formula, case, method, Zn IAO atomic charge [e], mean intrinsic atomic orbital charge per imidazole ligand [e], IAO charge on the water ligand [e], hydroxide ligand IAO charge [e], maximum hydrogen IAO charge [e]
aqueous [Zn(C3H4N2)2(OH)(H2O)]⁺, "distorted tetrahedral, singlet, ligand bound by 2 ring N, protonated at ring N ×2; ligand, in any protonation state: imidazole", ωB97M-V/SMD//B3LYP-D4 with no outer waters, 1.53, 0.12, 0.06, -0.83, 0.436